DFT results

gaseous Fe(chd)(CO)2, name: dicarbonyl(1,3-cyclohexadiene)iron by PBE0-D3(BJ)//ωB97X-D3(BJ) (remark: not checked against measurements; a ground state's spin is unsure) -> adiabatic IE 6.19 eV, electron affinity at the fixed neutral geometry 1.24 eV
methylated amorphous SiO2 as a model for SiOCH, with 2.8 Si–CH3 nm⁻² and 1.4 OH nm⁻², reaction RuCpEt(CO)2 → Ru(C5H5)Et(CO)* + CO (RuCpEt(CO)2 = dicarbonyl(cyclopentadienyl)(ethyl)ruthenium) at a full inhibitor layer of (dimethylamino)trimethylsilane (bound by SiMe3(NMe2) + H* → SiC3H9* + C2H7N; 0.7 per nm²), lateral cell area 1.45 nm², under 10 Pa of gas by transition-state theory on rev-vdW-DF2//r2SCAN+rVV10 (remark: not checked against measurements; an unconfirmed saddle; one patch of a glass that a learned potential made; the slab may have a lower form; with estimated vibrations) -> log10 of the surface reaction rate constant relative to the adsorbed state, k in s⁻¹, T = 250 °C -10.1
a-Si3N4 slab terminated by NH2 (4.3 nm⁻²) and NH (4.3 nm⁻²), reaction Co(CO)3(NO) → Co(CO)2(NO)* + CO, lateral cell area 1.16 nm², under 10 Pa of gas by transition-state theory on HSE06-D3(BJ)//r2SCAN+rVV10 (remark: not checked against measurements; its edge-sharing tetrahedra may be unusually reactive; its electronic state is in doubt; one patch of a glass that a learned potential made; the slab has a lower form) -> −kB d ln k_des/d(1/T) of the gaseous product at 250 °C 0.15 eV, log10 k in s⁻¹ for the product desorption step at 250 °C 12.4
am-Ga2O3, O atom (bonded to 3 Ga; 3.40 Å from the defect) at an O vacancy holding one H (charge +1; as H on metal; the missing O was bonded to 3 Ga; nearest metals Ga at 1.7 Å, Ga at 1.9 Å, Ga at 2.1 Å, Ga at 3.3 Å and Ga at 3.4 Å) by r2SCAN meta-GGA (remark: such values missed their lab check; a learned potential made the glass) -> ¹⁷O quadrupole coupling constant (C_Q) 5.36 MHz, quadrupolar asymmetry parameter ηQ 0.05
reaction Al(iPr-amd)Cl2* → Al(iPr-amd)Cl* + Cl* on Al/Co-terminated CoAl(110), iPr-amd: N,N'-diisopropylacetamidinate by harmonic transition-state theory on optB88-vdW//rev-vdW-DF2 (remark: the same calculation in rev-vdW-DF2 missed its lab check on barriers) -> log10 of the reaction probability per incident gas molecule at 300 °C 0.0
amorphous 1:3:2 indium-gallium-zinc oxide, O atom (bonded to 1 Ga and 2 Zn; 2.63 Å from the defect) at interstitial H (charge -1; as H on metal; nearest metals Zn at 1.7 Å, Zn at 1.7 Å, Ga at 2.8 Å, Ga at 3.0 Å and Ga at 3.4 Å) by r2SCAN meta-GGA (remark: such values missed their lab check; a learned potential made the glass; usually not the lowest form at this charge; the sign means little, as η is near 1) -> ¹⁷O quadrupole coupling constant (C_Q) 4.37 MHz, quadrupolar asymmetry parameter ηQ 0.93
hydroxylated monoclinic ZrO2(-111), with 4.5 bridging OH per nm², after replacing 4.5 OH per nm² by Cl, removal of one surface atom as ZrCl4(g), 1.33 nm² cell by rev-vdW-DF2//r2SCAN+rVV10 (remark: not checked against measurements; an upper bound) -> lowest removal energy found among the sites, with any ligands supplied by the surface 7.71 eV
cubic Al3Sc in Pm-3m, free-standing (111) nanofilm (thickness 0.71 nm), 3 atomic planes, ordered array of 3.5 N adatoms per nm² on the upper surface by RPBE on rescaled r2SCAN geometries (remark: this method missed its lab check on elements' work functions) -> mean work function φ (upper and lower surfaces) 4.33 eV
O interstitial in amorphous In-Ga-O (In:Ga = 2:1), site with a peroxide configuration at q = 0, O–Ga and O–In bonds of 1.90 and 2.28 Å on one O and 1.89 and 2.48 Å on the other, respectively by HSE06 (relaxed in HSE06) (remark: a learned potential made the glass; not checked against measurements, and a related check on crystals missed; one site in one model; a lower form of another sort isn't counted; the glass itself moved as HSE06 relaxed it) -> E_CBM - E(0/1−) 0.32 eV, E_CBM - E(1−/2−) 1.14 eV, acceptor ionization energy (0/1−) 2.01 eV, E(1−/2−) - E_VBM 1.20 eV
CH3CHCH2* on tetragonal MoSi2(110) (Mo/Si termination) by rev-vdW-DF2 (remark: this method missed its lab check) -> adsorption energy E_ads (negative = bound) -1.23 eV, ΔE_form (ref. CH4(g) and H2(g)) 1.60 eV
bare cubic TaN(100), distorted, surface Ta atom (bonded to H and 5 N; 0.5 Å below the adsorbate-free surface's top heavy atom) beside reacted EtCOOH (split into C3H5O2 (on Ta) and H (on Ta)), coverage 0.65 per nm² by PBEsol ΔSCF on r2SCAN+rVV10 geometries (remark: its lab check passed, but had no case like this; the thin slab distorts; the surface is metastable, as it has a lower form; the slab is probably too thin, so it may be 0.4 eV off; other products may be lower) -> binding energy offset of the tantalum 4f7/2 photoemission peak from the substrate's own peak -0.31 eV
Mn solute at the fcc Ir Σ5 (001) twist grain boundary, one impurity atom per 0.74 nm² by DFT (PBEsol) (remark: the same calculation in r2SCAN missed its lab check) -> E_seg,min (from a bulk Ir substitutional site, negative if bound) 0.06 eV
CaSi2 in R-3m, interstitial Si by DFT (PBEsol) (remark: not checked against measurements) -> effective E_f of the defect in stoichiometric material at 300 °C 1.74 eV
am-InGaZnO4, O atom (of a hydroxyl; neighbours Ga at 1.90 Å (which has 4 O), In at 2.29 Å (5 O); H at 0.985 Å; 0.98 Å from the defect) at interstitial H (charge +1; as a hydroxyl; nearest metals Ga at 2.4 Å, Zn at 2.5 Å, In at 2.7 Å, Ga at 2.8 Å and In at 3.1 Å) by HSE06 ΔSCF on r2SCAN geometries (remark: a learned potential made the glass; without the cell's charged background, about 0.2 eV higher per unit of positive charge) -> O 1s BE shift vs. mean O BE of the defect-free film 1.18 eV
oxygen vacancy in amorphous indium–gallium–zinc oxide (In:Ga:Zn atomic ratio 3:2:1), 174-atom cell, configuration 2 by r2SCAN meta-GGA (remark: a learned potential made the glass; not checked against measurements; corrected for the glass's own relaxation) -> effective long-range hopping barrier with the deepest site as energy zero, charge +2 1.33 eV
conversion of adsorbed Mo(acac)3 and adsorbed atomic oxygen into adsorbed Mo(CH3C(O)CC(CH3)O)(acac)2 and adsorbed OH on Mo(110), acac: acetylacetonate by optB88-vdW//rev-vdW-DF2 (remark: this method puts whole depositions too far uphill) -> ΔE_rxn (species adsorbed separately) 0.86 eV
SF6 on the wurtzite ZnO(10-10) facet, hydroxylated with 3.0 terminal and 3.0 bridging OH per nm² and carrying 3.0 H2O per nm², associative (non-dissociative) adsorption at 0.75 nm⁻² by ωB97M-V//r2SCAN+rVV10 (remark: not checked against measurements) -> adsorption energy (negative if bound) -0.31 eV
clean Cu(111), reaction [C6H6N]* + TaCl5 → Cl* + [C6H6N]TaCl4 at a full inhibitor layer of aniline (bound by aniline → C6H6N* + ½ H2; 5.4 per nm²), less one molecule per cell,, surface cell area 1.48 nm² by r2SCAN+rVV10 (remark: not checked against measurements; a higher saddle may lie on the way; a lower path may exist; an unconfirmed saddle) -> transition-state energy referenced to the reactants at infinite separation 1.68 eV, energy barrier with respect to the adsorbed state 2.15 eV
gaseous CF3CH2CH3, name: 1,1,1-trifluoropropane by r2SCAN-D4//ωB97X-D3(BJ) (remark: this method's mean absolute error is over its lab check's limit) -> IP_vert 12.19 eV
gas-phase proton-transfer reaction MoOCl4 + H2O2 → MoO(OOH)Cl3 + HCl by CCSD(T)//ωB97X-D3(BJ) (remark: the same calculation in ωB97M-V missed its lab check on activation energies; its basis overbinds saddles with such heavy atoms, so the barrier is probably too low) -> enthalpy of activation at 298 K (singlet pathway, from separated reactants) 22.9 kJ mol⁻¹
YCoC2 in Amm2, r2SCAN structure, axes a < b < c by LAK + Boltzmann transport with a constant mean free path (remark: the same calculation in r2SCAN missed its lab check; the mean Hall coefficient's sign depends on the scattering that is assumed) -> ordinary RH at 295 K (H ∥ a, low-field limit, negative if electron-like) 7.44 ×10⁻¹⁰ m³/C, ordinary Hall effect (OHE) coefficient in a weak b-axis magnetic field at 295 K (negative for electrons) 0.739 ×10⁻¹⁰ m³/C, ordinary part of the weak-field Hall coefficient at 295 K for H//c (RH < 0 if electron-like) -11.3 ×10⁻¹⁰ m³/C, low-field ordinary Hall constant at 295 K, averaged over field directions (positive if hole-like) -1.04 ×10⁻¹⁰ m³/C
gas-phase reaction Ru(dmpd)2 + H2 → Ru(dmpd)H + Hdmpd, dmpd: 2,4-dimethylpentadienyl by transition-state theory on ωB97M(2)//PBE0-D3(BJ) (remark: not checked against measurements; the saddle lies below the separated products; far from the other functionals; oxidative addition wasn't searched) -> log10 of the pseudo-first-order rate constant in s⁻¹ at 100 Pa of co-reactant and 200 °C -16.3, log10 of the pseudo-first-order rate constant in s⁻¹ at 100 Pa of co-reactant and 300 °C -11.4, log10 of the pseudo-first-order rate constant in s⁻¹ at 100 Pa of co-reactant and 400 °C -7.9
cubic RuAl in Pm-3m, S bound to the Al vacancy, S coordinated by 8 Ru and 6 Al, vacancy formation energy included, S from H2S releasing H2, removed Al referenced to elemental Al by RPBE on rescaled r2SCAN geometries (remark: not checked against measurements) -> dissolution energy neglecting zero-point vibrations 1.88 eV, solution energy E_sol with r²SCAN ZPE 1.79 eV
dissociation of adsorbed Hf(NH)Cl4 into adsorbed Hf(NH)Cl3 and Cl on the Hf/N-terminated HfN(100) surface by harmonic transition-state theory on RPBE//rev-vdW-DF2 (remark: the program warned about an electronic state; the barrier may be too low, as DFT didn't follow the whole path) -> log₁₀ of the forward rate constant kf (s⁻¹) at 200 °C 7.2, log₁₀ of the forward rate constant kf (s⁻¹) at 300 °C 8.2, log₁₀ of the forward rate constant kf (s⁻¹) at 400 °C 8.8, base-10 logarithm of the per-site reverse rate constant in s⁻¹ at 300 °C and unit coverages 4.5